Computed values

[r2SCAN0] Ca₁₂Al₁₄O₃₃ (I-4, #82) (remark: without LO-TO splitting): maximum zone-center phonon frequency (no LO-TO splitting) = 956 1/cm
[optB88-vdW] ThCr2Si2-type BaPd₂As₂: enthalpy of formation = -0.78 eV per atom
[LAK] red bronze KMo₃O₉: lattice parameter a = 14.452 angstrom, unit-cell parameter b = 7.661 angstrom, unit-cell parameter c = 6.437 angstrom, β angle = 92.97 degrees
[PBEsol+U] spinel ZnCr₂O₄ (remark: of the electrons alone, at long wavelengths, on the crystal relaxed again in that, with a U of 2.8 eV on Cr): optical index n = 2.29, optical birefringence = 0.000